According to a collision-limit estimate on PBE0-D3(BJ), the gas-phase reaction [AlI3]2 → 2 AlI3 (remark: not checked against measurements) has a log10 of an upper bound on the high-pressure rate constant in s⁻¹ (200 °C) of 6.1, a log10 of an upper bound on the high-pressure rate constant in s⁻¹ (300 °C) of 8.4 and a log10 of an upper bound on the high-pressure rate constant in s⁻¹ (400 °C) of 10.1.

According to a collision-limit estimate on r2SCAN-D4//PBE0-D3(BJ), the gas-phase reaction AlEt3(PH3) → AlEt3 + PH3 (remark: not checked against measurements; at the collision or kT/h limit) has a log10 of an upper bound on the high-pressure rate constant in s⁻¹ (400 °C) of 13.1.

According to a collision-limit estimate on CCSD(T)//PBE0-D3(BJ), the gas-phase reaction BiEt3 → BiEt2 + Et (remark: not checked against measurements) has a log10 of an upper bound on the high-pressure rate constant in s⁻¹ (200 °C) of -2.3, a log10 of an upper bound on the high-pressure rate constant in s⁻¹ (300 °C) of 1.6 and a log10 of an upper bound on the high-pressure rate constant in s⁻¹ (400 °C) of 4.4.

At the a collision-limit estimate on CCSD(T)//PBE0-D3(BJ) level, the gas-phase reaction SiMe3(acac) → SiMe2(acac) + Me (acac: acetylacetonato) (remark: not checked against measurements) shows a log10 of an upper bound on the high-pressure rate constant in s⁻¹ (200 °C) of -2.2, a log10 of an upper bound on the high-pressure rate constant in s⁻¹ (300 °C) of 1.3 and a log10 of an upper bound on the high-pressure rate constant in s⁻¹ (400 °C) of 3.7.

According to a collision-limit estimate on PBE0-D3(BJ), the gas-phase reaction [LuF3]2 → 2 LuF3 (remark: not checked against measurements) has a log10 of an upper bound on the high-pressure rate constant in s⁻¹ (200 °C) of -10.0, a log10 of an upper bound on the high-pressure rate constant in s⁻¹ (300 °C) of -5.0 and a log10 of an upper bound on the high-pressure rate constant in s⁻¹ (400 °C) of -1.5.

At the a collision-limit estimate on r2SCAN-D4//PBE0-D3(BJ) level, the gas-phase reaction AlH3(thf) → AlH3 + THF (thf: tetrahydrofuran) (remark: not checked against measurements) shows a log10 of an upper bound on the high-pressure rate constant in s⁻¹ (200 °C) of 5.5, a log10 of an upper bound on the high-pressure rate constant in s⁻¹ (300 °C) of 7.6 and a log10 of an upper bound on the high-pressure rate constant in s⁻¹ (400 °C) of 9.0.

At the a collision-limit estimate on ωB97M-V//PBE0-D3(BJ) level, the gas-phase reaction AlMe2(CH2tBu) → AlMe2 + CH2tBu (remark: not checked against measurements) shows a log10 of an upper bound on the high-pressure rate constant in s⁻¹ (200 °C) of -18.0, a log10 of an upper bound on the high-pressure rate constant in s⁻¹ (300 °C) of -11.4 and a log10 of an upper bound on the high-pressure rate constant in s⁻¹ (400 °C) of -6.8.

At the a collision-limit estimate on PBE0-D3(BJ) level, the gas-phase reaction As(iPr)Cl2 → AsCl2 + iPr (remark: not checked against measurements) shows a log10 of an upper bound on the high-pressure rate constant in s⁻¹ (200 °C) of -6.2, a log10 of an upper bound on the high-pressure rate constant in s⁻¹ (300 °C) of -1.7 and a log10 of an upper bound on the high-pressure rate constant in s⁻¹ (400 °C) of 1.4.

According to a collision-limit estimate on ωB97M-V//PBE0-D3(BJ), the gas-phase reaction LaCl3(CO) → LaCl3 + CO (remark: not checked against measurements) has a log10 of an upper bound on the high-pressure rate constant in s⁻¹ (200 °C) of 12.2 and a log10 of an upper bound on the high-pressure rate constant in s⁻¹ (300 °C) of 13.1.

According to a collision-limit estimate on ωB97M-V//PBE0-D3(BJ), the gas-phase reaction P(OH)2 → P(OH) + OH (remark: not checked against measurements) has a log10 of an upper bound on the high-pressure rate constant in s⁻¹ (200 °C) of -27.6, a log10 of an upper bound on the high-pressure rate constant in s⁻¹ (300 °C) of -19.9 and a log10 of an upper bound on the high-pressure rate constant in s⁻¹ (400 °C) of -14.4.

At the a collision-limit estimate on PBE0-D3(BJ) level, the gas-phase reaction TaCl3(OH)2 → TaCl2(OH)2 + Cl (remark: not checked against measurements) shows a log10 of an upper bound on the high-pressure rate constant in s⁻¹ (200 °C) of -25.8, a log10 of an upper bound on the high-pressure rate constant in s⁻¹ (300 °C) of -18.3 and a log10 of an upper bound on the high-pressure rate constant in s⁻¹ (400 °C) of -13.0.

According to a collision-limit estimate on CCSD(T)//PBE0-D3(BJ), the gas-phase reaction InBr3(thf) → InBr3 + THF (thf: tetrahydrofuran) (remark: not checked against measurements) has a log10 of an upper bound on the high-pressure rate constant in s⁻¹ (200 °C) of 6.2, a log10 of an upper bound on the high-pressure rate constant in s⁻¹ (300 °C) of 8.3 and a log10 of an upper bound on the high-pressure rate constant in s⁻¹ (400 °C) of 9.8.

At the a collision-limit estimate on CCSD(T)//PBE0-D3(BJ) level, the gas-phase reaction TeCl(OEt) → TeCl + OEt (remark: not checked against measurements; spin-orbit coupling is treated only roughly) shows a log10 of an upper bound on the high-pressure rate constant in s⁻¹ (200 °C) of -6.6, a log10 of an upper bound on the high-pressure rate constant in s⁻¹ (300 °C) of -2.2 and a log10 of an upper bound on the high-pressure rate constant in s⁻¹ (400 °C) of 0.9.

According to a collision-limit estimate on CCSD(T)//PBE0-D3(BJ), the gas-phase reaction CoEt(CO)4 → CoEt(CO)3 + CO (remark: not checked against measurements; a large T1 diagnostic) has a log10 of an upper bound on the high-pressure rate constant in s⁻¹ (200 °C) of 7.8, a log10 of an upper bound on the high-pressure rate constant in s⁻¹ (300 °C) of 9.5 and a log10 of an upper bound on the high-pressure rate constant in s⁻¹ (400 °C) of 10.7.

According to a collision-limit estimate on r2SCAN-D4//PBE0-D3(BJ), the gas-phase reaction AlH3(PMe3) → AlH3 + PMe3 (remark: not checked against measurements) has a log10 of an upper bound on the high-pressure rate constant in s⁻¹ (200 °C) of 3.6, a log10 of an upper bound on the high-pressure rate constant in s⁻¹ (300 °C) of 5.9 and a log10 of an upper bound on the high-pressure rate constant in s⁻¹ (400 °C) of 7.5.

At the a collision-limit estimate on ωB97M-V//PBE0-D3(BJ) level, the gas-phase reaction TaCl4(OH) → TaCl3(OH) + Cl (remark: not checked against measurements) shows a log10 of an upper bound on the high-pressure rate constant in s⁻¹ (200 °C) of -22.6, a log10 of an upper bound on the high-pressure rate constant in s⁻¹ (300 °C) of -15.6 and a log10 of an upper bound on the high-pressure rate constant in s⁻¹ (400 °C) of -10.7.

According to a collision-limit estimate on CCSD(T)//PBE0-D3(BJ), the gas-phase reaction InHBr2 → InBr2 + H (remark: not checked against measurements) has a log10 of an upper bound on the high-pressure rate constant in s⁻¹ (200 °C) of -14.0, a log10 of an upper bound on the high-pressure rate constant in s⁻¹ (300 °C) of -8.7 and a log10 of an upper bound on the high-pressure rate constant in s⁻¹ (400 °C) of -4.9.

According to a collision-limit estimate on r2SCAN-D4//PBE0-D3(BJ), the gas-phase reaction In(OEt)3 → In(OEt)2 + OEt (remark: not checked against measurements) has a log10 of an upper bound on the high-pressure rate constant in s⁻¹ (200 °C) of -8.2, a log10 of an upper bound on the high-pressure rate constant in s⁻¹ (300 °C) of -3.3 and a log10 of an upper bound on the high-pressure rate constant in s⁻¹ (400 °C) of 0.2.

At the a collision-limit estimate on CCSD(T)//PBE0-D3(BJ) level, the gas-phase reaction GaCl2(NEtMe) → GaCl(NEtMe) + Cl (remark: not checked against measurements) shows a log10 of an upper bound on the high-pressure rate constant in s⁻¹ (200 °C) of -29.9, a log10 of an upper bound on the high-pressure rate constant in s⁻¹ (300 °C) of -21.7 and a log10 of an upper bound on the high-pressure rate constant in s⁻¹ (400 °C) of -16.0.

According to a collision-limit estimate on ωB97M(2)//PBE0-D3(BJ), the gas-phase reaction Zn(OiPr)2 → Zn(OiPr) + OiPr (remark: not checked against measurements) has a log10 of an upper bound on the high-pressure rate constant in s⁻¹ (200 °C) of -20.6, a log10 of an upper bound on the high-pressure rate constant in s⁻¹ (300 °C) of -13.5 and a log10 of an upper bound on the high-pressure rate constant in s⁻¹ (400 °C) of -8.5.

At the a collision-limit estimate on ωB97M-V//PBE0-D3(BJ) level, the gas-phase reaction Se(OiPr)2 → Se(OiPr) + OiPr (remark: not checked against measurements) shows a log10 of an upper bound on the high-pressure rate constant in s⁻¹ (200 °C) of -6.4, a log10 of an upper bound on the high-pressure rate constant in s⁻¹ (300 °C) of -1.7 and a log10 of an upper bound on the high-pressure rate constant in s⁻¹ (400 °C) of 1.6.

At the a collision-limit estimate on ωB97M-V//PBE0-D3(BJ) level, the gas-phase reaction ZrMe3 → ZrMe2 + Me (remark: not checked against measurements; spin-contaminated; a ground state's spin is unsure) shows a log10 of an upper bound on the high-pressure rate constant in s⁻¹ (200 °C) of -17.4, a log10 of an upper bound on the high-pressure rate constant in s⁻¹ (300 °C) of -11.4 and a log10 of an upper bound on the high-pressure rate constant in s⁻¹ (400 °C) of -7.2.

At the a collision-limit estimate on ωB97M(2)//PBE0-D3(BJ) level, the gas-phase reaction ZnH(OSiMe3) → ZnH + OSiMe3 (remark: not checked against measurements) shows a log10 of an upper bound on the high-pressure rate constant in s⁻¹ (200 °C) of -32.9, a log10 of an upper bound on the high-pressure rate constant in s⁻¹ (300 °C) of -24.0 and a log10 of an upper bound on the high-pressure rate constant in s⁻¹ (400 °C) of -17.8.

At the a collision-limit estimate on ωB97M-V//PBE0-D3(BJ) level, the gas-phase reaction Zn(acnac)2 → Zn(acnac) + acnac (acnac: 4-methylamino-3-penten-2-onato) (remark: not checked against measurements) shows a log10 of an upper bound on the high-pressure rate constant in s⁻¹ (200 °C) of -24.0, a log10 of an upper bound on the high-pressure rate constant in s⁻¹ (300 °C) of -16.1 and a log10 of an upper bound on the high-pressure rate constant in s⁻¹ (400 °C) of -10.6.